DFT results

r²SCAN gives LaAuIn3 intermetallic (space group No. 107) a nearest neighbours (Au–In) of 2.64 Å and a nearest neighbours (La–In) of 3.47 Å.
r²SCAN+rVV10 shifted to the HSE06 gap predicts that C6H15N3O9 (space group No. 4) has a refractive index at long wavelengths of 1.60, an electronic permittivity of 2.56, a refractive index at 589 nm of 1.61, a birefringence at long wavelengths of 0.050, a birefringence at 589 nm of 0.054 and a Abbe number of 58.
r²SCAN+rVV10 gives lanthanum antimonide (La5Sb3) (space group No. 193) a magnetisation of 0.075 T and a spin polarisation at Fermi level of -16 %.
r²SCAN gives Ti3Mn2Au intermetallic (space group No. 123) a width of hyperbolic range of 0.00 eV and a mean interband ε2 from 800 to 2500 nm of 42.
r²SCAN+rVV10 gives At3Br4K8 (space group No. 12) a states at the Fermi level per eV per atom of its element (At 6p) of 0.019 and a states at the Fermi level per eV per atom of its element (Br 4p) of 0.009.
r²SCAN predicts that MgTa6C3S6 (space group C2/m) has a volume of 15.9 Å³ per atom.
r²SCAN+U+rVV10 predicts that potassium chromium chloride (KCr2Cl6) (space group No. 162) has a mean Bader charge (K) of 0.87 e, a mean Bader charge (Cr) of 1.55 e and a mean Bader charge (Cl) of -0.66 e.
r²SCAN gives strontium rhodium carbide (Sr4Rh3C5) (space group No. 12) an elastic constant (C44) of 29.8 GPa, an elastic constant (C55) of 60.6 GPa, an elastic constant (C66) of 13.6 GPa, an elastic constant (C15) of -11.2 GPa, an elastic constant (C25) of -2.3 GPa and an elastic constant (C35) of -16.5 GPa.